First-principles data

crystal & symmetry & case & functional & result \\
\hline
Pt$_2$W$_2$Ti$_2$C$_3$ & No. 164 & - & DFT-r2SCAN & ΔE$_f$ -0.49 eV/atom \\
SnHfSrBaO$_6$ & No. 216 & - & an estimate of Ce³⁺'s light (r2SCAN+U ΔSCF and a learned potential's force constants) & Ce(III) luminescence Stokes shift (est.) 0.38 eV; predicted full width at half maximum of each of the two Ce³⁺ emission sub-bands at 300 K 240 meV \\
Bi$_2$Se$_2$S & No. 166 & - & r2SCAN+rVV10 & volume per atom 28.1 Å³/atom \\
3R-niobium disulfide & No. 160 & (0001) surface plane & r2SCAN+rVV10 & surface energy 0.19 J m-2 \\
CuPt$_2$Co & No. 166 & - & DFT-r2SCAN & shear modulus G 88 GPa; E 232 GPa \\
ScMg$_2$SbN$_4$ & No. 15 & - & r2SCAN+rVV10 & volume per atom 10.8 Å³/atom \\
Cu$_2$La$_3$Sb$_4$ & No. 122 & (112) surface plane & DFT-r2SCAN & surface energy 0.86 J m-2 \\
Ni4Ga2Ge5 & R-3m & (01-12) surface, no spin & DFT-r2SCAN & surface energy 0.94 J m-2 \\
NbCa$_4$Li$_{10}$NaSi$_4$S$_{20}$ & No. 23 & - & DFT-r2SCAN & r2SCAN electronic dielectric constant 4.70 \\
Zr$_2$CeC$_2$N & No. 129 & - & DFT-PBEsol & average surface energy of the equilibrium crystal shape 0.92 J m-2; fractional area of the dominant set of symmetry-equivalent faces on the Wulff polyhedron 53 %; ECS flatness 2.25; elongation of the equilibrium crystal shape 1; Wulff shape sphericity Ψ 0.75; 5 nm particle formation energy -0.952 eV/atom \\
Ni$_4$ScP$_3$ & No. 123 & - & DFT-r2SCAN & ρ 6.21 g/cm³; formation energy ΔE$_{cp}$ relative to the most competing phases 22 meV/atom; cohesive energy 4.93 eV/atom; DOS at E$_F$ 0.55 per eV per atom \\
La$_2$OTe$_2$ & No. 72 & - & DFT-r2SCAN & ΔE$_f$ -2.55 eV/atom \\